H_i defect in amorphous In-Ga-Zn oxide, cation ratio In:Ga:Zn = 1:3:6, 154-atom supercell, sample 3 | HISS (remark: a learned potential made the glass; not checked against measurements) | Ec − E(+1/-1) between the ground-state sites of the two charge states (q = -1: hydride only): -0.21 eV | E_CBM − ε(+1/-1), each charge state in its own ground-state site: -0.21 eV
Si-O bond breaking by H2O, with assistance from H₃PO₄, in the water-solvated Si(OH)F₂-OSiH₃ cluster model of SiO₂, 3 additional explicit water molecules, 1 M etchant, associative mechanism | r²SCAN-D4/SMD//B3LYP-D4 (remark: this method missed its lab check; the change with temperature is unreliable) | log10 of the per-bond transition state theory rate in s⁻¹ at 80 °C in 1 M etchant: 3.6 | log10 of the per-bond transition state theory rate in s⁻¹ at 160 °C in 1 M etchant: 3.3
SiH2Cl2 adsorbed on Ni/Si-terminated NiSi(111) precovered with 0.6 iPr-dad per nm², 1.54 nm² cell, iPr-dad: 1,4-diisopropyl-1,4-diazabutadiene | r²SCAN+rVV10//rev-vdW-DF2 (remark: the same calculation in rev-vdW-DF2 missed its lab check on clean surfaces) | adsorption energy (negative values indicate binding): -0.47 eV
anatase-phase TiO₂ in which 1 Al and 1 P replace Ti atoms in a cell of 8 formula units, space group P1, fully optimized lattice, most stable atomic arrangement found, axes referred to ideal anatase with a ≤ b | r²SCAN+rVV10 (remark: not checked against measurements; the cell is polar, so this may be a frozen ferroelectric's response; includes local shifts around the defects) | polarization estimated from nominal ionic charges: 20.0 μC/cm2
bare C54-TiSi2(001), B atom (in B2H6; bonded to 3 H, and to Si and Ti of the surface) of reacted B2H6 (rearranged), coverage 0.64 per nm² | r²SCAN+rVV10 (remark: the thin slab distorts; the surface is metastable, as it has a lower form; other products may be lower) | min. B-H bond distance: 1.20 Å | max. B-H bond distance: 1.33 Å | bond length between adsorbate B and surface Si: 2.05 Å | bond length between adsorbate B and surface Ti: 2.71 Å | Δz above the uppermost heavy atom of the adsorbate-free surface: 1.9 Å
β-Si₃N₄(0001) (6.0 NH₂/nm², 6.0 NH/nm²), C atom (in C9H24HfN3; bonded to 3 H and N; C-N 1.45 Å) of the adsorbed product of the step N-H* + Hf(NEtMe)4 → N-Hf(NEtMe)3* + HNEtMe, adsorbate coverage of 0.67 per nm² | HSE06 ΔSCF on r²SCAN+rVV10 geometries (remark: its lab check passed, but had no case like this; the product may have lower forms) | C 1s core ionization energy (relative to the vacuum level of the surface with no adsorbate, calibrated using one experimental peak): 289.51 eV
SiH2(NMe2)2 adsorbed on α-quartz SiO2(0001) with 9.7 geminal silanols per nm², adsorbed as the whole molecule, 0.70 per square nanometre | HSE06-D3//r²SCAN+rVV10 (remark: the same calculation in r2SCAN+rVV10 missed its lab check) | E_ads (negative for stable adsorption): -0.64 eV
breaking of the W–O bond in the WO₃ model compound WO₂(OH)-OWO₂OH by ethanoic acid under aqueous conditions, microsolvated by 3 extra waters, 1 mol/L etchant, metal binds the entering ligand first | LC-ωPBE-D3(BJ)/SMD//B3LYP-D4 (remark: this method missed its lab check; no saddle was found, so a constrained structure stands in for it; includes the metal's uptake of water; the metal may hold too few waters; forms with a further bridge, which can be much lower, were left out) | ΔG(separated reactants → W-O cleavage TS3) at 25 °C: 16.7 kJ mol⁻¹
the product complex of the gas-phase protolysis Ru(C2H5)Cp(CO)2 + HI → Ru(C2H5)I(CO)2 + CpH, singlet | PW6B95-D3(BJ)//ωB97X-D3(BJ) (remark: not checked against measurements) | relative enthalpy at 298 K (vs. separated reactants): 8.7 kJ mol⁻¹
4H-SiC in No. 186, defect pair of a F substitutional on C and a N substitutional on C (F_{C}–N_{C}), 4H polytype, charge -1, spin 1/2, on the hexagonal site of C and the quasi-cubic site of C, about C1 symmetry, nucleus: C with 4 Si at 1.87 to 1.93 Å, 4.71 Å from the atom with the most spin | r²SCAN on HSE06 geometries | atomic spin population (Voronoi partitioning): 0.047 electrons
polar o-HfO₂ with 6.25% of the cations replaced by Sr and 3.12% of the O sites left vacant as compensation, (111) film with εxx = εyy = +2% in the film plane, one quasirandom Hf₃₀Sr₂O₆₂ supercell, monodomain, index 1 for the long axis, index 3 for the polarization direction relative to fluorite | r²SCAN+rVV10 (remark: not checked against measurements; the polar phase is strongly distorted) | substrate-clamped piezoelectric constant d33,f in the out-of-plane direction: 2.69 pm/V
amorphous Al₂O₃ with 7.2×10¹⁴ OH/cm², WCl5 adsorbed on a full inhibitor layer of aniline (bound by aniline + OH* → C6H6N* + H2O; 4.5 per nm²), 1.11 nm² supercell | rev-vdW-DF2//r²SCAN+rVV10 (remark: not checked against measurements; one patch of a glass that a learned potential made; the slab has a lower form) | adsorption energy for molecular (undissociated) adsorption, negative if favourable: -0.42 eV